First-principles data

1T-ZrSe2 (P-3m1), holes | r²SCAN+SOC (remark: The undoped crystal's own electrons and holes change the coefficient by 10 μV/K or more up to 10¹⁹ per cm³ at 600 K and up to 10¹⁹ at 900 K, and the second set's often at heavier doping and lower temperature too. Those values hang on the gap, and on giving electrons and holes the same relaxation time. r2SCAN usually makes a gap too narrow. HSE06 gives these bands a gap of 0.80 eV) | thermopower S with 1e+18 carriers/cm³ at 600 K: 238 μV/K | thermopower S with 1e+19 carriers/cm³ at 600 K: 381 μV/K | thermopower S with 1e+20 carriers/cm³ at 600 K: 205 μV/K | thermopower S with 1e+21 carriers/cm³ at 600 K: 66 μV/K
AsPRh (P2<sub>1</sub>/c) | r²SCAN+SOC (remark: The undoped crystal's own electrons and holes change the coefficient by 10 μV/K or more up to 10¹⁸ per cm³ at 600 K and up to 10¹⁹ at 900 K, and the second set's often at heavier doping and lower temperature too. Those values hang on the gap, and on giving electrons and holes the same relaxation time. r2SCAN usually makes a gap too narrow. HSE06 gives these bands a gap of 0.87 eV) | electrical conductivity per relaxation time σ/τ of the undoped material in its most conductive direction at 300 K: 6.2e-05 ×10¹⁸ per Ω m s | electrical conductivity per relaxation time σ/τ of the undoped material in its most conductive direction at 600 K: 0.070 ×10¹⁸ per Ω m s | electrical conductivity per relaxation time σ/τ of the undoped material in its most conductive direction at 900 K: 0.89 ×10¹⁸ per Ω m s | relaxation-time-normalized conductivity at 300 K (undoped, second-highest principal value): 5.1e-05 ×10¹⁸ per Ω m s | relaxation-time-normalized conductivity at 600 K (undoped, second-highest principal value): 0.059 ×10¹⁸ per Ω m s | relaxation-time-normalized conductivity at 900 K (undoped, second-highest principal value): 0.75 ×10¹⁸ per Ω m s
NdCdGa intermetallic (P-62m) | DFT-HSE06 | S<sub>undoped</sub>(300 K): -13 μV/K | S<sub>undoped</sub>(600 K): -23 μV/K | S<sub>undoped</sub>(900 K): -25 μV/K
lithium cadmium borate (LiCdBO<sub>3</sub>) (P-6), at 600 K | DFT-r2SCAN | κ<sub>L</sub> along a: 2.2 W/m-K | LTC along the b-axis: 2.2 W/m-K | c-axis phonon thermal conductivity k<sub>ph</sub>: 5.5 W/m-K
dilithium cyanamide (Li<sub>2</sub>CN<sub>2</sub>) (I4/mmm) | DFT-r2SCAN | d<sub>NN</sub>(C–N): 1.23 Å | d<sub>NN</sub>(Li–N): 2.06 Å
sodium tetrabromogallate (NaGaBr<sub>4</sub>) (Pnma) | r²SCAN and r²SCAN+rVV10 | static dielectric constant: 6.7
KCa4(BO3)3 (Ama2), holes | HSE06+SOC (remark: The holes are so heavy that they may hop rather than move in bands, which the calculation assumes) | (PF/τ)_max (300 K): 6.2 ×10¹⁰ W/(m K² s) | (PF/τ)_max (600 K): 6.0 ×10¹⁰ W/(m K² s) | (PF/τ)_max (900 K): 5.0 ×10¹⁰ W/(m K² s)
yttrium aluminum silicide (Y<sub>2</sub>AlSi<sub>2</sub>) (Immm) | DFT-r2SCAN (remark: without LO-TO splitting) | highest Γ-point phonon frequency: 367 cm⁻¹